Simulation summary

formula & space group & functional & d ln M/d ln V & bulk modulus [GPa] \\
\hline
LiY$_2$Si$_2$ & P4/mbm, tetragonal & r2SCAN & 0.40 & 70.2 \\
YCo & R-3m & r2SCAN+rVV10 & 0.62 & 61.0 \\
MnNi12Si3 & P4/mmm & r2SCAN & 0.90 & 223 \\
Sc$_6$NiCu & I4/mmm, tetragonal & r2SCAN & -0.54 & 68.4 \\